DFT results

YSc3InN5 (Imm2), neutral Sc vacancy (site 2 of 3), 30-atom cell | GGA-PBEsol | mean outward shift of the defect site's first shell of neighbours: 0.174 Å | largest shift of a host atom: 0.191 Å